Calculations on a complex of Sc at the Mg position and an interstitial H atom in magnesium oxide (charge 0, atom: Sc with 1 H at 1.72 Å and 6 O at 2.17 to 2.19 Å, part of the defect) with PBEsol ΔSCF on r2SCAN geometries (remark: such values missed their lab check, which had only other elements) yield a Sc 2p XPS chemical shift vs. Sc on the Mg site (q = +1) of -1.47 eV.
Calculations on a complex of F at the C position and Sc at the Si position in 4H-silicon carbide (4H polytype, charge 0, on the C site with 4 Si at 1.89 Å and the Si site with 4 C at 1.89 to 1.90 Å, atom: Sc with 1 F at 2.01 Å and 3 C at 2.11 to 2.12 Å, part of the defect) with r2SCAN ΔSCF (remark: such values missed their lab check, which had only other elements) yield a Sc 2p XPS chemical shift vs. Sc on the Si site (q = -1) of 1.03 eV, an initial-state term of ΔEB(Sc 2p) (reference: Sc on the Si site, defect charge -1) of 1.14 eV and a Sc 2p XPS shift due to final-state effects (referenced to scandium substituting for silicon in the -1 charge state) of -0.11 eV.